Computed values

Task: estimate the DFT-r2SCAN result for PdInGa5 [P4/mmm].
Answer: resistivity–mean free path product along the worst axis 9.60 ×10⁻¹⁶ Ω m²

Task: estimate the DFT-r2SCAN result for LaYO2 [R-3m].
Answer: single-crystal elastic constant C11 143 GPa, single-crystal elastic constant C12 63.0 GPa, single-crystal elastic constant C13 70.4 GPa, single-crystal elastic constant C33 218 GPa, single-crystal elastic constant C44 41.8 GPa and single-crystal elastic constant C14 -11.3 GPa

Task: estimate the DFT-r2SCAN result for Y2Fe3Ge4 [Cmce].
Answer: average volume per atom 17.0 A^3/atom

Task: estimate the DFT-r2SCAN result for ScZr2Ru [Imm2].
Answer: average Sc Bader charge 1.21 e, average Zr Bader charge 0.61 e and average Ru Bader charge -2.43 e

Q: What does r²SCAN+rVV10 shifted to the HSE06 gap give for ZnTlSb [Pnma]?
A: The RI at 589 nm (along a) is 6.03, the index of refraction along b at a wavelength of 589 nm is 5.58 and the n (E ∥ c, λ = 589 nm) is 6.37.

Q: What does DFT-r2SCAN give for RbNp(SO4)2 [P2_1/c]?
A: The conduction-band density-of-states effective mass is 16 m_0, the Nc at 300 K is 1.6e+21 cm^-3, the spacing of the two lowest conduction bands in the spin channel of the CBM is 0.00 eV, the energy of the opposite-spin conduction band minimum above the CBM is 0.82 eV, the m*_DOS,h is 27 m_0 and the effective valence band density of states (300 K) is 3.5e+21 cm^-3.

Q: What does DFT-r2SCAN give for CaMg14Bi [Amm2]?
A: The mean Ca Bader volume is 15.6 Å³, the mean Mg Bader volume is 22.1 Å³ and the mean Bi Bader volume is 51.2 Å³.

Task: estimate the r²SCAN+rVV10 result for C30H24CoN4O14 [P-1].
Answer: average volume per atom 9.2 A^3/atom

Q: What does r²SCAN+rVV10 give for KAgTeI6 [P312]?
A: The calculated direct band gap is 1.45 eV and the calculated electronic band gap Eg with SOC included is 1.16 eV.

Q: What does r²SCAN+rVV10 give for K2LiAgTe2 [Ibam]?
A: The average volume per atom is 29.6 A^3/atom.

Q: What does DFT-HSE06 give for Ba5As2O2 [Fmmm]?
A: The calculated bandgap energy is 1.31 eV.

Q: What does DFT-r2SCAN give for Y3Cr8Al28 [C2/m]?
A: The number of electrons in occupied 4d states per Y atom is 2.2, the EF-referenced center of mass of the occupied Y 4d partial DOS is -2.56 eV, the number of electrons in occupied 3d states per Cr atom is 5.2, the EF-referenced center of mass of the occupied Cr 3d partial DOS is -2.29 eV, the number of electrons in occupied 3p states per Al atom is 2.2 and the EF-referenced center of mass of the occupied Al 3p partial DOS is -3.98 eV.